DFT results

pair of neutral Ru and In atoms in vacuum, b = 0 trajectory on the lowest electronic state found, as a function of relative translational energy by scalar-relativistic PBE0 (remark: not checked against measurements) → distance of closest approach r0 at E = 1 eV 2.019 Å, distance of closest approach r0 at E = 3 eV 1.910 Å, distance of closest approach r0 at E = 10 eV 1.717 Å, distance of closest approach r0 at E = 30 eV 1.483 Å, distance of closest approach r0 at E = 100 eV 1.200 Å, distance of closest approach r0 at E = 300 eV 0.942 Å
pair of neutral B and Sr atoms in vacuum, b = 0 trajectory on the lowest electronic state found, as a function of relative translational energy by scalar-relativistic LDA (remark: not checked against measurements) → distance of closest approach r0 at E = 1000 eV 0.3711 Å, distance of closest approach r0 at E = 3000 eV 0.224 Å
pair of neutral V and Fe atoms in vacuum, b = 0 trajectory on the lowest electronic state found, as a function of relative translational energy by scalar-relativistic ωB97M-V (remark: not checked against measurements) → distance of closest approach r0 at E = 1 eV 1.535 Å, distance of closest approach r0 at E = 3 eV 1.403 Å, distance of closest approach r0 at E = 10 eV 1.248 Å, distance of closest approach r0 at E = 30 eV 1.086 Å, distance of closest approach r0 at E = 100 eV 0.877 Å, distance of closest approach r0 at E = 300 eV 0.688 Å
pair of neutral Be and Ni atoms in vacuum, b = 0 trajectory on the lowest electronic state found, as a function of relative translational energy by scalar-relativistic r2SCAN (remark: not checked against measurements) → distance of closest approach r0 at E = 1000 eV 0.2916 Å, distance of closest approach r0 at E = 3000 eV 0.177 Å
an isolated pair of neutral B and Ca atoms, lowest electronic state found, head-on collision, by centre-of-mass energy by scalar-relativistic ωB97M-V (remark: not checked against measurements) → distance of closest approach r0 at E = 1 eV 1.823 Å, distance of closest approach r0 at E = 3 eV 1.610 Å, distance of closest approach r0 at E = 10 eV 1.241 Å, distance of closest approach r0 at E = 30 eV 0.972 Å, distance of closest approach r0 at E = 100 eV 0.725 Å, distance of closest approach r0 at E = 300 eV 0.4941 Å
pair of neutral Si and Ca atoms in vacuum, b = 0 trajectory on the lowest electronic state found, as a function of relative translational energy by scalar-relativistic Hartree-Fock (remark: not checked against measurements) → distance of closest approach r0 at E = 1000 eV 0.4337 Å, distance of closest approach r0 at E = 3000 eV 0.2734 Å
pair of neutral Na and K atoms in vacuum, b = 0 trajectory on the lowest electronic state found, as a function of relative translational energy by scalar-relativistic MP2 (remark: not checked against measurements) → distance of closest approach r0 at E = 1 eV 2.187 Å, distance of closest approach r0 at E = 3 eV 1.847 Å, distance of closest approach r0 at E = 10 eV 1.502 Å, distance of closest approach r0 at E = 30 eV 1.206 Å, distance of closest approach r0 at E = 100 eV 0.856 Å, distance of closest approach r0 at E = 300 eV 0.609 Å
pair of neutral P and Pd atoms in vacuum, b = 0 trajectory on the lowest electronic state found, as a function of relative translational energy by scalar-relativistic PBE0 (remark: not checked against measurements) → distance of closest approach r0 at E = 1 eV 1.675 Å, distance of closest approach r0 at E = 3 eV 1.596 Å, distance of closest approach r0 at E = 10 eV 1.436 Å, distance of closest approach r0 at E = 30 eV 1.237 Å, distance of closest approach r0 at E = 100 eV 0.999 Å, distance of closest approach r0 at E = 300 eV 0.782 Å
an isolated pair of neutral Na and W atoms, lowest electronic state found, head-on collision, by centre-of-mass energy by scalar-relativistic LDA (remark: not checked against measurements) → distance of closest approach r0 at E = 300 eV 0.738 Å, distance of closest approach r0 at E = 1000 eV 0.526 Å, distance of closest approach r0 at E = 3000 eV 0.3618 Å
pair of neutral C and Te atoms in vacuum, b = 0 trajectory on the lowest electronic state found, as a function of relative translational energy by scalar-relativistic LDA (remark: not checked against measurements) → distance of closest approach r0 at E = 1 eV 1.426 Å, distance of closest approach r0 at E = 3 eV 1.386 Å, distance of closest approach r0 at E = 10 eV 1.286 Å, distance of closest approach r0 at E = 30 eV 1.125 Å, distance of closest approach r0 at E = 100 eV 0.877 Å, distance of closest approach r0 at E = 300 eV 0.646 Å
an isolated pair of neutral Ca and Lu atoms, lowest electronic state found, head-on collision, by centre-of-mass energy by scalar-relativistic ωB97M-V (remark: not checked against measurements) → distance of closest approach r0 at E = 1000 eV 0.602 Å, distance of closest approach r0 at E = 3000 eV 0.4298 Å
an isolated pair of neutral He and N atoms, lowest electronic state found, head-on collision, by centre-of-mass energy by scalar-relativistic Hartree-Fock (remark: not checked against measurements) → distance of closest approach r0 at E = 1000 eV 0.1143 Å, distance of closest approach r0 at E = 3000 eV 0.0506 Å
pair of neutral Sr and I atoms in vacuum, b = 0 trajectory on the lowest electronic state found, as a function of relative translational energy by scalar-relativistic PBE0 (remark: not checked against measurements) → distance of closest approach r0 at E = 1 eV 2.208 Å, distance of closest approach r0 at E = 3 eV 2.109 Å, distance of closest approach r0 at E = 10 eV 1.899 Å, distance of closest approach r0 at E = 30 eV 1.618 Å, distance of closest approach r0 at E = 100 eV 1.263 Å, distance of closest approach r0 at E = 300 eV 0.964 Å
pair of neutral S and Ge atoms in vacuum, b = 0 trajectory on the lowest electronic state found, as a function of relative translational energy by scalar-relativistic PBE0 (remark: not checked against measurements) → distance of closest approach r0 at E = 1000 eV 0.502 Å, distance of closest approach r0 at E = 3000 eV 0.3317 Å
pair of neutral He and Zr atoms in vacuum, b = 0 trajectory on the lowest electronic state found, as a function of relative translational energy by scalar-relativistic ωB97M-V (remark: not checked against measurements) → distance of closest approach r0 at E = 1000 eV 0.2559 Å, distance of closest approach r0 at E = 3000 eV 0.1446 Å
an isolated pair of neutral Te and Au atoms, lowest electronic state found, head-on collision, by centre-of-mass energy by scalar-relativistic Hartree-Fock (remark: not checked against measurements) → distance of closest approach r0 at E = 1 eV 2.113 Å, distance of closest approach r0 at E = 3 eV 1.993 Å, distance of closest approach r0 at E = 10 eV 1.787 Å, distance of closest approach r0 at E = 30 eV 1.556 Å, distance of closest approach r0 at E = 100 eV 1.284 Å, distance of closest approach r0 at E = 300 eV 1.033 Å
pair of neutral Co and Ag atoms in vacuum, b = 0 trajectory on the lowest electronic state found, as a function of relative translational energy by scalar-relativistic CCSD(T) (remark: not checked against measurements) → distance of closest approach r0 at E = 1 eV 1.906 Å, distance of closest approach r0 at E = 3 eV 1.783 Å, distance of closest approach r0 at E = 10 eV 1.577 Å, distance of closest approach r0 at E = 300 eV 0.824 Å, distance of closest approach r0 at E = 1000 eV 0.607 Å, distance of closest approach r0 at E = 3000 eV 0.4344 Å
an isolated pair of neutral Ge and Kr atoms, lowest electronic state found, head-on collision, by centre-of-mass energy by scalar-relativistic Hartree-Fock (remark: not checked against measurements) → distance of closest approach r0 at E = 1000 eV 0.610 Å, distance of closest approach r0 at E = 3000 eV 0.4235 Å
an isolated pair of neutral Cl and Hf atoms, lowest electronic state found, head-on collision, by centre-of-mass energy by scalar-relativistic ωB97M-V (remark: not checked against measurements; lacks spin-orbit coupling, which matters here) → distance of closest approach r0 at E = 1 eV 1.728 Å, distance of closest approach r0 at E = 3 eV 1.672 Å, distance of closest approach r0 at E = 10 eV 1.537 Å, distance of closest approach r0 at E = 30 eV 1.335 Å, distance of closest approach r0 at E = 100 eV 1.061 Å
pair of neutral Ca and Ru atoms in vacuum, b = 0 trajectory on the lowest electronic state found, as a function of relative translational energy by scalar-relativistic r2SCAN (remark: not checked against measurements) → distance of closest approach r0 at E = 1000 eV 0.577 Å, distance of closest approach r0 at E = 3000 eV 0.3953 Å
pair of neutral Ga and Y atoms in vacuum, b = 0 trajectory on the lowest electronic state found, as a function of relative translational energy by scalar-relativistic r2SCAN (remark: not checked against measurements) → distance of closest approach r0 at E = 1 eV 2.055 Å, distance of closest approach r0 at E = 3 eV 1.902 Å, distance of closest approach r0 at E = 10 eV 1.641 Å, distance of closest approach r0 at E = 30 eV 1.371 Å, distance of closest approach r0 at E = 100 eV 1.078 Å, distance of closest approach r0 at E = 300 eV 0.829 Å
pair of neutral Na and Ag atoms in vacuum, b = 0 trajectory on the lowest electronic state found, as a function of relative translational energy by scalar-relativistic PBE0 (remark: not checked against measurements) → distance of closest approach r0 at E = 1000 eV 0.502 Å, distance of closest approach r0 at E = 3000 eV 0.3322 Å
pair of neutral B and Cd atoms in vacuum, b = 0 trajectory on the lowest electronic state found, as a function of relative translational energy by scalar-relativistic ωB97M-V (remark: not checked against measurements) → distance of closest approach r0 at E = 1 eV 1.842 Å, distance of closest approach r0 at E = 3 eV 1.636 Å, distance of closest approach r0 at E = 10 eV 1.353 Å, distance of closest approach r0 at E = 30 eV 1.078 Å, distance of closest approach r0 at E = 100 eV 0.812 Å, distance of closest approach r0 at E = 300 eV 0.605 Å
pair of neutral Al and V atoms in vacuum, b = 0 trajectory on the lowest electronic state found, as a function of relative translational energy by scalar-relativistic PBE0 (remark: not checked against measurements) → distance of closest approach r0 at E = 1000 eV 0.4299 Å, distance of closest approach r0 at E = 3000 eV 0.2787 Å
pair of neutral Fe and Xe atoms in vacuum, b = 0 trajectory on the lowest electronic state found, as a function of relative translational energy by scalar-relativistic ωB97M-V (remark: not checked against measurements) → distance of closest approach r0 at E = 1 eV 2.449 Å, distance of closest approach r0 at E = 3 eV 2.056 Å, distance of closest approach r0 at E = 10 eV 1.703 Å, distance of closest approach r0 at E = 30 eV 1.415 Å, distance of closest approach r0 at E = 100 eV 1.114 Å, distance of closest approach r0 at E = 300 eV 0.870 Å
pair of neutral O and Si atoms in vacuum, b = 0 trajectory on the lowest electronic state found, as a function of relative translational energy by scalar-relativistic CCSD(T) (remark: not checked against measurements) → distance of closest approach r0 at E = 1 eV 1.136 Å, distance of closest approach r0 at E = 3 eV 1.110 Å, distance of closest approach r0 at E = 10 eV 1.041 Å, distance of closest approach r0 at E = 30 eV 0.925 Å, distance of closest approach r0 at E = 100 eV 0.728 Å, distance of closest approach r0 at E = 300 eV 0.4991 Å
pair of neutral Si and Mn atoms in vacuum, b = 0 trajectory on the lowest electronic state found, as a function of relative translational energy by scalar-relativistic r2SCAN (remark: not checked against measurements) → distance of closest approach r0 at E = 1 eV 1.673 Å, distance of closest approach r0 at E = 3 eV 1.575 Å, distance of closest approach r0 at E = 10 eV 1.382 Å, distance of closest approach r0 at E = 30 eV 1.147 Å, distance of closest approach r0 at E = 100 eV 0.897 Å, distance of closest approach r0 at E = 300 eV 0.674 Å
pair of neutral Mo and Xe atoms in vacuum, b = 0 trajectory on the lowest electronic state found, as a function of relative translational energy by scalar-relativistic LDA (remark: not checked against measurements) → distance of closest approach r0 at E = 1 eV 2.408 Å, distance of closest approach r0 at E = 3 eV 2.124 Å, distance of closest approach r0 at E = 10 eV 1.832 Å, distance of closest approach r0 at E = 30 eV 1.561 Å, distance of closest approach r0 at E = 100 eV 1.254 Å, distance of closest approach r0 at E = 300 eV 0.976 Å
pair of neutral F and I atoms in vacuum, b = 0 trajectory on the lowest electronic state found, as a function of relative translational energy by scalar-relativistic CCSD(T) (remark: not checked against measurements) → distance of closest approach r0 at E = 1 eV 1.513 Å, distance of closest approach r0 at E = 3 eV 1.454 Å, distance of closest approach r0 at E = 10 eV 1.330 Å, distance of closest approach r0 at E = 30 eV 1.164 Å, distance of closest approach r0 at E = 100 eV 0.946 Å, distance of closest approach r0 at E = 300 eV 0.717 Å
pair of neutral Cl and Zr atoms in vacuum, b = 0 trajectory on the lowest electronic state found, as a function of relative translational energy by scalar-relativistic CCSD(T) (remark: not checked against measurements) → distance of closest approach r0 at E = 10 eV 1.537 Å, distance of closest approach r0 at E = 30 eV 1.330 Å, distance of closest approach r0 at E = 100 eV 1.050 Å, distance of closest approach r0 at E = 300 eV 0.796 Å, distance of closest approach r0 at E = 1000 eV 0.541 Å, distance of closest approach r0 at E = 3000 eV 0.3695 Å
pair of neutral K and Fe atoms in vacuum, b = 0 trajectory on the lowest electronic state found, as a function of relative translational energy by scalar-relativistic PBE0 (remark: not checked against measurements) → distance of closest approach r0 at E = 1000 eV 0.4914 Å, distance of closest approach r0 at E = 3000 eV 0.3288 Å
pair of neutral Fe and La atoms in vacuum, b = 0 trajectory on the lowest electronic state found, as a function of relative translational energy by scalar-relativistic Hartree-Fock (remark: not checked against measurements) → distance of closest approach r0 at E = 10 eV 1.682 Å, distance of closest approach r0 at E = 30 eV 1.357 Å, distance of closest approach r0 at E = 100 eV 1.078 Å, distance of closest approach r0 at E = 300 eV 0.857 Å, distance of closest approach r0 at E = 1000 eV 0.626 Å, distance of closest approach r0 at E = 3000 eV 0.4493 Å